Simulation summary

At the transition-state theory on optB88-vdW//r2SCAN+rVV10 level, the reaction [C2F3O2]* + Ru(EtCp)2 → EtCp* + [C2F3O2]Ru(EtCp) (Ru(EtCp)2 = bis(ethylcyclopentadienyl)ruthenium) at a full inhibitor layer of CF3COOH (bound by CF3COOH + OH* → C2O2F3* + H2O; 3.4 per nm²) on amorphous SiO2 with 4.1 OH/nm² (1.45 nm² slab cell, gas phase at 10 Pa) (remark: not checked against measurements; crowded by its periodic images; from a constrained structure, not a true saddle; one patch of a glass that a learned potential made; the slab has a lower form; with estimated vibrations) shows a log10(net TOF / s⁻¹) at 150 °C, without competing reactions of -30.7, a log10(net TOF / s⁻¹) at 250 °C, without competing reactions of -25.5 and a log10(net TOF / s⁻¹) at 350 °C, without competing reactions of -21.9.
According to transition-state theory on ωB97M-V//r2SCAN+rVV10, the reaction C5H9O2* + H2O → tBuCOOH + OH* at a full inhibitor layer of pivalic acid (bound by tBuCOOH + NH2* → C5H9O2* + NH3; 3.4 per nm²) on amorphous Si3N4 with 4.3 NH2 and 4.3 NH per nm² (1.16 nm² cell, gas at 10 Pa) (remark: r2SCAN+rVV10 missed its lab check on layers' densities and losses; a higher saddle may lie on the way; its edge-sharing tetrahedra may be unusually reactive; one patch of a glass that a learned potential made; the loss may only thin the layer; the slab has a lower form) has a log10(net TOF / s⁻¹) at 150 °C, without competing reactions of -8.5, a log10(net TOF / s⁻¹) at 250 °C, without competing reactions of -7.0, a log10(net TOF / s⁻¹) at 350 °C, without competing reactions of -5.9 and a log10(net TOF / s⁻¹) at 450 °C, without competing reactions of -5.2.